Calculated properties

crystal	space group	functional	result
Sr3Sc2Ge3O12	Ia-3d	r2SCAN	magnetic moment 0.00 μB per atom
ZnAl8As9	P3m1	r2SCAN	computed band-gap energy 0.00 eV
Pb<sub>4</sub>O<sub>3</sub>IF	P4<sub>2</sub>/mnm, tetragonal	r2SCAN+rVV10	D<sub>calc</sub> 8.75 g cm⁻³; energy above the convex hull of competing phases 36 meV/atom; cohesive energy per atom 4.01 eV/atom
NaBaLaCl<sub>6</sub>	P3, trigonal	r2SCAN	E<sub>f</sub> -2.69 eV/atom